DFT results

pristine Ru(0001), HfI4 adsorbed on a full inhibitor layer of acetic acid (bound by AcOH → C2H3O2* + ½ H2; 7.6 per nm²), supercell area of 1.57 nm² by r2SCAN+rVV10 → shortest distance from the molecule's I to an inhibitor's H 3.24 Å, vertical position of the precursor's Hf atom relative to the topmost non-hydrogen atom of the unperturbed layer, positive above 4.2 Å, net charge of the adsorbed molecule by Bader charge analysis -0.06 e
pristine Cu(111), HfI4 adsorbed on a full inhibitor layer of pyridine (bound by pyridine → C5H4N* + ½ H2; 4.7 per nm²), supercell area of 1.48 nm² by r2SCAN+rVV10 → shortest distance from the molecule's I to an inhibitor's H 3.23 Å, vertical position of the precursor's Hf atom relative to the topmost non-hydrogen atom of the unperturbed layer, positive above 4.1 Å, net charge of the adsorbed molecule by Bader charge analysis -0.25 e
pristine W(110), HfI4 adsorbed on a full inhibitor layer of (dimethylamino)trimethylsilane (bound by SiMe3(NMe2) → SiC5H14N* + ½ H2; 2.0 per nm²), supercell area of 1.48 nm² by r2SCAN+rVV10 (remark: it binds more strongly between the inhibitors) → shortest distance from the molecule's I to an inhibitor's H 3.14 Å, vertical position of the precursor's Hf atom relative to the topmost non-hydrogen atom of the unperturbed layer, positive above 2.6 Å, net charge of the adsorbed molecule by Bader charge analysis -0.13 e